Si diffusion along the Σ11 (113)[1-10] symmetric tilt grain boundary in bcc Mo | RPBE (remark: the same calculation in r2SCAN missed its lab check) | Em(Si_Mo–V_Mo) along [1-10]: 1.47 eV | Em(Si_Mo–V_Mo) along [33-2]: 2.25 eV | Em^[1-10] (Si interstitial/interstitialcy): 0.97 eV | Em^[33-2] (Si interstitial/interstitialcy): 2.39 eV